{"compound": "trigonal Re₃S₅Se", "space_group": "P3m1, trigonal", "method": "rVV10", "remark": "doubtful: the cell is unstable against strain in DFT", "elastic modulus C11 [GPa]": 32.20, "elastic modulus C12 [GPa]": 58.62, "elastic modulus C13 [GPa]": 28.57, "elastic modulus C33 [GPa]": 55.87, "elastic modulus C44 [GPa]": 15.33}
{"compound": "tetragonal Rb₂BaPtO₄", "space_group": "I4̄m2, tetragonal", "method": "MACE-MPA-0 (machine-learned potential)", "elastic modulus C11 [GPa]": 71.39, "elastic modulus C12 [GPa]": 73.96, "elastic modulus C13 [GPa]": 15.11, "elastic modulus C33 [GPa]": 65.51, "elastic modulus C44 [GPa]": 6.98}
{"compound": "tetragonal TiSiO₄ (titanium orthosilicate)", "space_group": "I4̄, tetragonal", "method": "MACE-MPA-0 (machine-learned potential)", "elastic modulus C11 [GPa]": 46.64, "elastic modulus C12 [GPa]": -20.13, "elastic modulus C13 [GPa]": 9.12, "elastic modulus C33 [GPa]": 48.23, "elastic modulus C44 [GPa]": -0.08}
{"compound": "rhombohedral Ba₂AuCu₂", "space_group": "R3̄m, rhombohedral", "method": "PBEsol", "elastic modulus C11 [GPa]": 56.51, "elastic modulus C12 [GPa]": 42.68, "elastic modulus C13 [GPa]": 1.86, "elastic modulus C33 [GPa]": 28.34, "elastic modulus C44 [GPa]": -6.63, "Drude ħω_p (rms average over x, y and z) [eV]": 2.997}
{"compound": "scheelite lutetium orthoniobate", "space_group": "I4₁/a, tetragonal", "method": "SevenNet-l3i5 (machine-learned potential)", "remark": "doubtful: the cell is unstable against strain in DFT", "elastic modulus C11 [GPa]": 268.1, "elastic modulus C12 [GPa]": 117.5, "elastic modulus C13 [GPa]": 76.64, "elastic modulus C33 [GPa]": 220.6, "elastic modulus C44 [GPa]": 34.20}
{"compound": "ScNaTe2", "space_group": "R3m", "method": "PBEsol", "remark": "doubtful: the cell is unstable against strain in DFT", "elastic modulus C11 [GPa]": 55.98, "elastic modulus C12 [GPa]": 19.76, "elastic modulus C13 [GPa]": 18.12, "elastic modulus C33 [GPa]": 71.61, "elastic modulus C44 [GPa]": -9.39}
{"compound": "Na2TlPSe4", "space_group": "I-42m", "method": "HSE12s", "remark": "doubtful: the cell is unstable against strain in DFT", "elastic modulus C11 [GPa]": 42.48, "elastic modulus C12 [GPa]": 15.14, "elastic modulus C13 [GPa]": 14.22, "elastic modulus C33 [GPa]": 26.37, "elastic modulus C44 [GPa]": 6.43}
{"compound": "cubic SrZn₂In", "space_group": "F4̄3m, cubic", "method": "PET-OMAD-S (machine-learned potential)", "elastic modulus C11 [GPa]": 51.31, "elastic modulus C12 [GPa]": 37.08, "elastic modulus C44 [GPa]": -8.85}
{"compound": "rhombohedral CuScTe₂", "space_group": "R3m, rhombohedral", "method": "MACE-MPA-0 (machine-learned potential)", "remark": "doubtful: the cell is unstable against strain in DFT", "elastic modulus C11 [GPa]": 33.93, "elastic modulus C12 [GPa]": 16.30, "elastic modulus C13 [GPa]": -30.82, "elastic modulus C33 [GPa]": -66.68, "elastic modulus C44 [GPa]": 1.61}
{"compound": "tetragonal HfSi₃C₄", "space_group": "P4̄m2, tetragonal", "method": "PBEsol", "remark": "doubtful: the cell is unstable against strain in DFT", "elastic modulus C11 [GPa]": 411.3, "elastic modulus C12 [GPa]": 41.53, "elastic modulus C13 [GPa]": 133.3, "elastic modulus C33 [GPa]": 335.3, "elastic modulus C44 [GPa]": -18.83}
{"compound": "rhombohedral ZnIn₂PbCl₆", "space_group": "R3, rhombohedral", "method": "PET-MAD-S 1.6 (machine-learned potential)", "elastic modulus C11 [GPa]": 31.16, "elastic modulus C12 [GPa]": 41.58, "elastic modulus C13 [GPa]": 19.37, "elastic modulus C33 [GPa]": 14.34, "elastic modulus C44 [GPa]": -6.88}
{"compound": "V3Cu4", "space_group": "P6/mmm", "method": "PET-MAD-S 1.6 (machine-learned potential)", "elastic modulus C11 [GPa]": 183.5, "elastic modulus C12 [GPa]": 130.2, "elastic modulus C13 [GPa]": 62.11, "elastic modulus C33 [GPa]": 231.2, "elastic modulus C44 [GPa]": -7.38}